{"formula": "ordered Ba0.5Sr0.25Ca0.25NbO3", "sg": "No. 139", "xc": "MS2", "remark": "doubtful: it includes the strain energy of another functional's geometry", "energy of formation [eV per atom]": -3.00}
{"formula": "In2GaAl3Sb6", "sg": "No. 8", "xc": "PET-MAD-S 1.6 (machine-learned potential)", "energy of formation [eV per atom]": -0.24}
{"formula": "2H-niobium(IV) sulfide", "xc": "SevenNet-l3i5 (machine-learned potential)", "remark": "doubtful: it includes the strain energy of another functional's geometry", "energy of formation [eV per atom]": -1.01, "observed": "NbS2 (phase not stated): formation enthalpy = -356 kJ/mol (298.15 K)"}
{"formula": "Ti3TaNb2C6", "sg": "No. 10", "xc": "r2SCAN", "energy of formation [eV per atom]": -0.92}
{"formula": "MnFe2Co", "sg": "Imm2", "xc": "PBE", "energy of formation [eV per atom]": 0.05}
{"formula": "ordered AlAs0.25Sb0.75", "sg": "No. 38", "xc": "PBEsol+D3", "remark": "doubtful: it includes the strain energy of another functional's geometry", "energy of formation [eV per atom]": -0.16}
{"formula": "ordered Sn0.625Si0.25Ge0.125", "sg": "No. 121", "xc": "PET-MAD-S 1.6 (machine-learned potential)", "energy of formation [eV per atom]": 0.11}
{"formula": "MgZn2Te3", "sg": "No. 156", "xc": "PBEsol", "energy of formation [eV per atom]": -0.52}